Within r2SCAN+rVV10, the reaction Zr(CH3COO)* + 3 F* → ZrF3(CH3COO)(g) at the added Zr atom (originally bonded to 6 F) on β-ZrF4(100) decorated with a single ZrF4 unit (surface area of 1.54 nm² per cell) (remark: not checked against measurements) is found to have a desorption energy of the etch product of 2.74 eV.